hexagonal AgO2Y (P63/mmc) by PBEsol → volume 13.8 Å^3/atom
cubic GaIrRhZn (F-43m), +3% biaxial strain in the (110) plane by PBEsol → calculated E_gap 0.00 eV
monoclinic As2Au2Cs3Rb (Pm) by PBEsol+D3(BJ) → electron effective mass 0.26 mₑ
SrAg2SiSe4 (I-42m) by N12-SX → calculated E_gap 0.85 eV